First-principles data

Compound & Space group & Case & Functional & Remark & Result & experiment \\
\hline
BeAg₂TiS₄ & I4̄2m, No. 121 & - & HSE06 & - & calculated VBM–CBM gap 2.0 eV & - \\
Ga$_{2}$SbB$_{2}$P$_{5}$ & Cm & - & r²SCAN & - & formation energy from the elements -0.1 eV per atom & - \\
Ga₂SeSTe & Cc, No. 9 & - & PET-OMAD-S (machine-learned potential) & - & formation energy from the elements -0.5 eV per atom & - \\
AsSe$_{2}$S$_{3}$F & P1 & - & rVV10 & - & a-axis lattice constant 4.213 Å; b-axis length 4.784 Å; unit-cell edge length c 8.836 Å; density ρ 3.429 g/cm³; mean nearest-neighbour distance 2.099 Å & - \\
ordered PdSe$_{0.75}$S$_{1.25}$ & P3m1 & - & r2SCAN+D3(BJ) & - & lowest q = 0 optical phonon frequency ν$_{opt}$ (minus sign if imaginary) 116.2 cm-1 & - \\
intermetallic NbPt & P4/mmm & - & PBEsol & - & formation energy from the elements -0.7 eV per atom & - \\
hexagonal HfB$_{2}$ & - & under uniaxial strain of -1.5% in the [11$\bar{2}$0] direction & HSE06 & without LO-TO splitting & top zone-centre optical mode 873 cm-1 & - \\
scandium indium oxide Sc$_{4}$In$_{2}$O & I4/mmm & - & r²SCAN & - & volume per atom 20 A^3/atom & - \\
InAl3Sb4 & Amm2 & - & HSE06 & - & calculated VBM–CBM gap 1.5 eV & - \\
ordered Al$_{0.75}$In$_{0.25}$As & P$\bar{4}$3m & pressurized to 3 GPa & PBEsol & - & lowest q = 0 optical phonon frequency ν$_{opt}$ (minus sign if imaginary) 58.88 cm-1; average ε$_{∞}$ 10.24; zero-frequency electronic refractive index (directional average) 3.201; n$_{e}$ − n$_{o}$ 0.000 & - \\
ordered In$_{0.25}$Ga$_{0.25}$Al$_{0.5}$N & I$\bar{4}$2m & +2.4% isotropic strain within the (001) plane & evGW0@r2SCAN & - & calculated VBM–CBM gap 3.3 eV & - \\
Mo & Pm-3n & - & r²SCAN & - & λ 0.424; electronic mean free path ℓ at 300 K 6.160 nm & Mo (phase not stated): electron–phonon coupling constant 0.41 (by McMillan's formula, from Tc and Debye temperature, mu* = 0.13) \\
ordered Sn$_{0.5}$Ge$_{2.5}$C & Cmm2 & - & PET-OMAD-S (machine-learned potential) & - & formation energy from the elements 0.5 eV per atom & - \\
lithium cadmium tin bromide Li$_{2}$CdSnBr$_{6}$ & R3 & - & AM05 & - & volume per atom 28 A^3/atom & - \\
BaCa2Pb3S6 & C2/m & - & r²SCAN & - & average ε$_{∞}$ 6.745; zero-frequency electronic refractive index (directional average) 2.597 & - \\
Na2CuAg3Cl6 & C2 & - & LDA & doubtful: it includes the strain energy of another functional's geometry & formation energy from the elements -0.9 eV per atom & - \\
intermetallic IrLiIn$_{2}$ & Fm$\bar{3}$m & - & r²SCAN & - & resistivity ρ at 300 K 9 μΩ·cm & - \\
intermetallic Ni$_{3}$Al$_{2}$Sn & P$\bar{3}$m1 & - & optB88-vdW & - & calculated VBM–CBM gap 0.0 eV & - \\
ordered InP$_{0.5}$As$_{0.5}$ & I$\bar{4}$2d & - & r²SCAN & - & volume per atom 27 A^3/atom & - \\
Cu3Au-type TiIr$_{3}$ & - & -1% (111) biaxial strain & HSE06 & without LO-TO splitting & top zone-centre optical mode 222 cm-1 & - \\
intermetallic CuGaSn & F$\bar{4}$3m & - & MS-B86bl & - & density of states N(E) averaged over approximately E$_{F}$ ± 0.2 eV 0.352 states/eV per atom; mean carrier speed at the Fermi energy 11.67 10⁵ m/s & - \\
lutetium gold silicide LuAuSi & P6$_{3}$mc & - & PBEsol & doubtful & resistivity ρ at 300 K 74 μΩ·cm & - \\
intermetallic Ti$_{4}$AuIn$_{3}$ & P4/mmm & - & LDA & - & density of states N(E) averaged over approximately E$_{F}$ ± 0.2 eV 0.913 states/eV per atom & - \\
intermetallic Mg$_{2}$RuGa & Imm2 & - & r²SCAN & - & volume per atom 16 A^3/atom & - \\
YbNi4Au & F-43m & - & MACE-MPA-0 (machine-learned potential) & - & volume per atom 14 A^3/atom & - \\
CoAl3 & P4/mmm & on the lattice of TiAl3 & r²SCAN & - & mean nearest-neighbour distance 2.573 Å; mean distance d$_{avg}$ of the 12 nearest atoms from the Co site 2.596 Å & - \\
MgCd2ZnTe4 & R3m & - & r²SCAN & - & harmonic average of the effective mass of holes over crystal directions 0.286 m₀ & - \\
sodium palladium hydride Na$_{2}$PdH$_{6}$ & Fm$\bar{3}$m & - & LDA & - & low-frequency dielectric constant 8 & - \\
Ti6AlSiC4 & P-6m2 & - & HSE06 & - & density of states N(E) averaged over approximately E$_{F}$ ± 0.4 eV 0.242 states/eV per atom & - \\
Ba2GaNbO6 & Fm-3m & +3% biaxial strain in the (111) plane & r2SCAN+D3(BJ)-ATM & - & strain energy 25.61 meV per atom; mean in-plane stress (negative in compression) 10.02 GPa & - \\
francium rubidium tantalum oxide FrRb$_{2}$TaO$_{4}$ & I$\bar{4}$2m & - & PBEsol & without LO-TO splitting & top zone-centre optical mode 817 cm-1 & - \\
tantalum manganese sulfide TaMn$_{3}$S$_{8}$ & R$\bar{3}$m & - & r2SCAN+rVV10 & - & volume per atom 19 A^3/atom & - \\